LDA run on BiSc2AlO6 (space group #146), same cell size and shape as BiFe2AlO6 finished: hole effective mass (harmonic mean over directions) = 3.579 mₑ